Simulation summary

MS2 gives B5P3As2 (R3m, No. 160) a calculated bandgap energy of 1.44 eV.
WC predicts that low quartz (silicon(IV) oxide) (+2% uniaxial strain along [0001], other dimensions held) has an energy difference ΔE with respect to the unstrained lattice of 1.224 meV/atom and an applied uniaxial stress (σ > 0 for tension) of 1.787 GPa.
GFN1-xTB (tight binding) predicts that VMoW2S8 (Pmm2, No. 25) (+1.5% biaxial strain in the (010) plane) has a DOS within ~0.4 eV of EF of 0.412 states/eV per atom, an energy difference ΔE with respect to the unstrained lattice of 4.306 meV/atom and an average in-plane stress (tensile positive) of 2.547 GPa.
rev-vdW-DF2 predicts that Ge2SbGaTe5 (P3m1, No. 156) (+2.4% biaxial strain in the (0001) plane) has an out-of-plane strain normal to (0001) of -2.939 %.